Formula & Space group & Theory & Remark & Formation enthalpy [eV/atom] \\
\hline
Ti2MoPt & Fm-3m & RPA@r2SCAN & - & -0.66 \\
monoclinic SiGeC3 & Cm & vdW-DF3-opt2 & doubtful: it includes the strain energy of another functional's geometry & 0.76 \\
Zr2VFe3 & R-3m & PET-OMat-S (machine-learned potential) & - & -0.25 \\
tetragonal TlSb2O4Br & P4/mmm & r²SCAN & - & -1.18 \\
orthorhombic Ta-Ag compound TaAg2 & Cmcm & PET-OMat-S (machine-learned potential) & - & 0.39 \\
tetragonal Mo-Ir-Ga compound MoIr2Ga & P4/mmm & PET-OMat-S (machine-learned potential) & - & -0.38 \\
orthorhombic ordered TiSi0.75Ge0.25 & Cmmm & optB88-vdW & doubtful: it includes the strain energy of another functional's geometry & -0.45 \\
orthorhombic La2OS2 & Ibam & LDA & - & -2.84 \\
hexagonal TaSi2C3 & P63mc & r2SCAN+SOC & - & -0.11 \\
orthorhombic La-Ni-Zn compound LaNi3Zn2 & Cmmm & r2SCAN+rVV10 & - & -0.32 \\
orthorhombic Ir-Pt-Al compound IrPtAl2 & Cmme & r²SCAN & - & -0.91 \\
orthorhombic Sc4As3Se & Cmmm & vdW-DF-C09 & doubtful: it includes the strain energy of another functional's geometry & -1.61 \\
ZrPd5As & P4/mmm & r²SCAN & - & -0.67 \\
Zn2SnSiBiAs3 & P1 & HSE06 & - & -0.15 \\
NbTi2SiC4 & P3m1 & PBEsol & - & -0.06 \\
HfHgSe2 & R-3m & PET-OMAD-S (machine-learned potential) & - & -0.92 \\
orthorhombic ordered PbSe0.25Te0.75 & Cmmm & revTPSS & doubtful: it includes the strain energy of another functional's geometry & -0.43 \\
orthorhombic Sn2HfSiO8 & Cmm2 & r²SCAN & - & -2.50 \\
CdHg2Zn2Se5 & R3m & r2SCAN+D3(BJ) & - & -0.54 \\
monoclinic Al2TeSSe & Cc & WC & doubtful: it includes the strain energy of another functional's geometry & -0.73 \\
tetragonal Mo-Nb compound Mo5Nb3 & P4/mmm & PET-OMAD-S (machine-learned potential) & - & -0.11 \\
Ti2HfN3 & Immm & r2SCAN+D3(BJ)-ATM & - & -1.96 \\
trigonal Ga2Al2AsSb3 & P3m1 & rev-vdW-DF2 & doubtful: it includes the strain energy of another functional's geometry & -0.16 \\
rhombohedral Ga3AlBSb5 & R3m & PET-MAD-S 1.6 (machine-learned potential) & - & -0.03 \\